Calculated properties

| formula | symmetry | case | theory | remark | heat of solution ΔH_sol from the pure element [eV] |
|---|---|---|---|---|---|
| MnGa4 | #229 | copper dissolved at low concentration | DFT-r2SCAN | it replaces Ga; with a chemical potential of -0.08 eV for the replaced atom | 0.52 |
| ThAuSi | P-6m2 | dilute As solute | DFT-r2SCAN | it replaces Si; with a chemical potential of -1.19 eV for the replaced atom | -1.58 |
| L12 TiAl3 | Pm-3m | dilute In solute | DFT-r2SCAN | it replaces Al; with a chemical potential of -0.22 eV for the replaced atom | 0.63 |
| Ba2Mn3Sb2O2 | #139 | copper dissolved at low concentration | DFT-r2SCAN | it replaces Mn; with a chemical potential of -0.07 eV for the replaced atom | 0.12 |
| TbRhZn | Pnma | dilute Mn solute | DFT-r2SCAN | it replaces Zn; with a chemical potential of -0.47 eV for the replaced atom | -0.01 |
| PdIn | #221 | tantalum dissolved at low concentration | DFT-r2SCAN | it replaces In; with a chemical potential of -0.49 eV for the replaced atom | 0.64 |
| HfMn6Ge6 | #191 | gallium dissolved at low concentration | DFT-r2SCAN | it replaces Ge; with a chemical potential of 0.0 eV for the replaced atom | -0.15 |
| Hf2Ga | #140 | zirconium dissolved at low concentration | DFT-r2SCAN | it replaces Hf; with a chemical potential of -0.09 eV for the replaced atom | -0.16 |
| Cr3Ge | Pm-3n | dilute C solute on Ge's site | DFT-r2SCAN | with a chemical potential of -0.03 eV for the replaced atom | 3.08 |
| tr3-CaSi2 | - | gallium dissolved at low concentration | DFT-r2SCAN | it replaces Si; with a chemical potential of -0.07 eV for the replaced atom | -0.11 |
| Mg2Cu3Si | #194 | tin dissolved at low concentration | DFT-r2SCAN | it replaces Si; with a chemical potential of -0.85 eV for the replaced atom | -0.08 |
| L12 ScAl3 | - | arsenic dissolved at low concentration | DFT-r2SCAN | it replaces Al; with a chemical potential of -0.33 eV for the replaced atom | 0.04 |
| MnCoGe | #156 | dilute boron incorporated on the germanium sublattice | DFT-r2SCAN | with a chemical potential of 0.0 eV for the replaced atom | -0.32 |
| Nb5Si3 | P63/mcm | dilute Sb solute | DFT-r2SCAN | it replaces Si; with a chemical potential of -1.37 eV for the replaced atom | 0.05 |
| AlB2-type TaB2 | P6/mmm | dilute C solute on B's site | DFT-r2SCAN | with a chemical potential of -0.46 eV for the replaced atom | 2.59 |
| stannite-type Cu2HgSnSe4 | - | silicon dissolved at low concentration | DFT-r2SCAN | it replaces Sn; with a chemical potential of -0.57 eV for the replaced atom | -0.58 |
| Fe2AlB2 MAB phase | - | cobalt dissolved at low concentration | DFT-r2SCAN | it replaces Fe; with a chemical potential of -0.69 eV for the replaced atom | -0.59 |
| tetragonal Mo5Si3 | - | barium dissolved at low concentration | DFT-r2SCAN | it replaces Mo; with a chemical potential of -0.31 eV for the replaced atom | 6.00 |
| ZrCuGe2 | #129 | tellurium dissolved at low concentration | DFT-r2SCAN | it replaces Ge; with a chemical potential of -0.12 eV for the replaced atom | -0.07 |
| Mo2C | #162 | dilute nitrogen incorporated on the carbon sublattice | DFT-r2SCAN | with a chemical potential of -0.34 eV for the replaced atom | -1.02 |
| Ti3TaN4 | #221 | silicon dissolved at low concentration | DFT-r2SCAN | it replaces Ta; with a chemical potential of -1.56 eV for the replaced atom | 0.87 |
| La3V2N6 | #139 | iron dissolved at low concentration | DFT-r2SCAN | it replaces V; with a chemical potential of -2.29 eV for the replaced atom | 0.42 |
| C14 TaFe2 | - | tin dissolved at low concentration | DFT-r2SCAN | it replaces Ta; with a chemical potential of -0.25 eV for the replaced atom | 0.11 |
| CrSi2-type NbGe2 | - | dilute boron incorporated on the germanium sublattice | DFT-r2SCAN | with a chemical potential of -0.07 eV for the replaced atom | 1.52 |